{"compound": "surface reaction Al(C2H5)3(a) → Al(C2H5)2(a) + C2H5(a) on Al-terminated Al3Ti(110) with Br preadsorbed at 7.1 atoms nm⁻²", "system": "1.4 nm² cell", "method": "rev-vdW-DF2", "remark": "this method missed its lab check on clean surfaces' barriers; the layer has a lower arrangement that the search missed; the surface itself rearranges; the search may have missed a lower arrangement of the layer; may include a further rebuilding of the surface; only an estimate, as no saddle converged", "energy of the transition state relative to the gas-phase reactant [eV]": 0.65}